1. CoInO4 in P21/c: PBEsol+SOC density of electronic states g(E) within roughly 0.4 eV on either side of the Fermi level 0.520 states/eV per atom, largest local magnetic moment (spin contribution) 0.978 Bohr magnetons, maximum magnitude of the site-projected orbital moment 0.024 Bohr magnetons
2. LiLu2AuO2Te2 in No. 115: DFT-PBEsol (remark: doubtful) hole effective mass (harmonic mean over directions) 0.404 m₀